DFT results

Calculations on NdBN (Cmcm) with r2SCAN (remark: 4f moments left out) yield a magnetic moment of 0.00 μ_B/atom. Calculations on HgZn2Se3 (Cc) with r2SCAN+D4 yield a magnetic moment of 0.00 μ_B/atom. Calculations on SnTe (Pnma) with optB86b-vdW yield a magnetic moment of 0.00 μ_B/atom. With r2SCAN, we obtain for Mg2RhSi2 (C2/m) a magnetic moment of 0.00 μ_B/atom. Calculations on rhombohedral scandium zirconium telluride (ScZr4Te8) (R-3m) with r2SCAN yield a magnetic moment of 0.00 μ_B/atom. Calculations on LiSc2O3 (C2/m) with r2SCAN yield a magnetic moment of 0.00 μ_B/atom. Calculations on AlGeSe3 (P-31m) with r2SCAN+D4 yield a magnetic moment of 0.00 μ_B/atom. Calculations on orthorhombic Sc-Mn-Ga compound Sc3Mn2Ga6 (Pnma) with r2SCAN (remark: the magnetic order is undecided) yield a magnetic moment of 0.00 μ_B/atom. With r2SCAN, we obtain for LaTe2 (C2/m) a magnetic moment of 0.00 μ_B/atom. Calculations on orthorhombic strontium lutetium copper sulfide (SrLuCuS3) (Cmcm) with r2SCAN+rVV10 yield a magnetic moment of 0.00 μ_B/atom. Calculations on Ba2UO2(PO4)2 (C2/m) with r2SCAN yield a magnetic moment of 0.00 μ_B/atom. With r2SCAN+rVV10, we obtain for tetragonal Hf2SiAs3 (P-4m2) a magnetic moment of 0.00 μ_B/atom. With r2SCANh, we obtain for alpha-Sr2VO4 (I4/mmm) a magnetic moment of 0.00 μ_B/atom. Calculations on tetragonal palladium copper antimonide (Pd4Cu3Sb) (P4/mmm) with r2SCAN+rVV10 yield a magnetic moment of 0.00 μ_B/atom. With PBEsol, we obtain for rhombohedral yttrium nickel aluminum germanide (YNiAl4Ge2) (R-3m) a magnetic moment of 0.00 μ_B/atom. Calculations on monoclinic Hg8Cd3OsTe8S4 (Cm) with r2SCAN+rVV10 yield a magnetic moment of 0.00 μ_B/atom. Calculations on ZrNiGe (P-62m) with r2SCAN yield a magnetic moment of 0.00 μ_B/atom. With r2SCAN+rVV10, we obtain for tetragonal indium bismuth antimonide (In2BiSb) (I-42d) a magnetic moment of 0.00 μ_B/atom. Calculations on hexagonal dysprosium silver silicide (DyAgSi) (P-62m) with r2SCAN (remark: 4f moments left out) yield a magnetic moment of 0.00 μ_B/atom. With r2SCAN+rVV10, we obtain for trigonal CaCrTeO6 (P312) a magnetic moment of 0.00 μ_B/atom. With r2SCAN, we obtain for beta-NiZn (Pm-3m) (remark: the magnetic order is undecided) a magnetic moment of 0.10 μ_B/atom. Calculations on monoclinic titanium tantalum carbide (Ti2TaC2) (C2/m) with r2SCAN yield a magnetic moment of 0.00 μ_B/atom. With optB86b-vdW, we obtain for hexagonal Sr-Cu compound SrCu (P63/mmc) a magnetic moment of 0.00 μ_B/atom. With r2SCAN, we obtain for Mn2RhPb3 (Cmmm) a magnetic moment of 0.00 μ_B/atom. With r2SCAN, we obtain for tetragonal niobium cobalt germanide (Nb4CoGe) (P4/mcc) a magnetic moment of 0.00 μ_B/atom. Calculations on trigonal GaSiTe (P-3m1) with r2SCAN yield a magnetic moment of 0.00 μ_B/atom. Calculations on scheelite-type NaNdW2O8 (I-4) with HSE06 (remark: 4f moments left out) yield a magnetic moment of 0.00 μ_B/atom. Calculations on Ag2MgSiS4 (I-42m) with r2SCAN yield a magnetic moment of 0.00 μ_B/atom. With r2SCAN, we obtain for orthorhombic Co-Ir compound Co7Ir3 (Amm2) a magnetic moment of 1.51 μ_B/atom. With r2SCAN+rVV10, we obtain for CuGa3(NO2)4(NO3)16 (C2) (remark: the magnetic order is undecided) a magnetic moment of 0.03 μ_B/atom. Calculations on β1-K2ThF6 with r2SCAN+rVV10 yield a magnetic moment of 0.00 μ_B/atom. Calculations on NiAl15Sn8O32 (P1) with r2SCAN (remark: the magnetic order is undecided) yield a magnetic moment of 0.05 μ_B/atom.